First-principles data

| Compound | Case | Functional | Remark | Activation barrier [eV] | Reverse barrier (from the adsorbed products) [eV] | Overall barrier (largest rise from any state to a later one, desorption included) [eV] |
|---|---|---|---|---|---|---|
| (0001) surface of α-Al2O3, hydroxylated with 15.3 bridging OH per nm² | reaction O-H* + O-Ta(OH)4* → (O)2Ta(OH)3* + H2O (condensation; following O-H* + TaCl5 → O-TaCl4* + HCl and then O-TaCl4* + H2O → O-TaCl3(OH)* + HCl and then O-TaCl3(OH)* + H2O → O-TaCl2(OH)2* + HCl and then O-TaCl2(OH)2* + H2O → O-TaCl(OH)3* + HCl and then O-TaCl(OH)3* + H2O → O-Ta(OH)4* + HCl; the grafted Ta is bonded to one O and two OH of the surface), 1.37 nm² surface cell | r2SCAN+rVV10 | not checked against measurements | 0.51 | 0.09 | 0.85 |